Simulation summary

clean Ge(001)-(2×1) surface, reaction PCl3(g) → PCl2* + Cl* (dissociative adsorption; the two halves go to facing atoms of two dimer rows) at whichever two nearby dimer atoms give the lowest path (bare Ge and bare Ge), 2.56 nm² cell by r2SCAN+rVV10 => length of the new P-Ge bond in the product 2.37 Å, length of the new Cl-Ge bond in the product 2.22 Å